{"compound": "PdCo5Al6", "space_group": "C2/m, no. 12", "method": "DFT (PBEsol)", "mean distance d_avg of the 8 nearest atoms from the Co site [angstrom]": 2.475}